At the BEEF-vdW, on RPBE's structures level, the (0001) surface of RuIr2 [P-3m1] shows an energy of adsorption E_ad of hydrogen at the BEEF-vdW level of -0.17 eV, an energy of adsorption E_ad of sulfur at the BEEF-vdW level of -1.85 eV and a ΔE_H* − ΔE_S* from BEEF-vdW of 1.69 eV.
At the BEEF-vdW, on RPBE's structures level, the Co5Al6 (001) surface [Immm, #71] shows an energy of adsorption E_ad of hydrogen at the BEEF-vdW level of -0.40 eV, an energy of adsorption E_ad of sulfur at the BEEF-vdW level of -1.78 eV and a ΔE_H* − ΔE_S* from BEEF-vdW of 1.38 eV.
At the BEEF-vdW, on RPBE's structures level, the Li4Pd3 (001) surface [I4/mmm, #139] shows an energy of adsorption E_ad of hydrogen at the BEEF-vdW level of -0.30 eV, an energy of adsorption E_ad of sulfur at the BEEF-vdW level of -2.10 eV and a ΔE_H* − ΔE_S* from BEEF-vdW of 1.80 eV.
According to BEEF-vdW, on RPBE's structures, the A15 Zr3Sn (100) surface has an energy of adsorption E_ad of hydrogen at the BEEF-vdW level of -0.89 eV.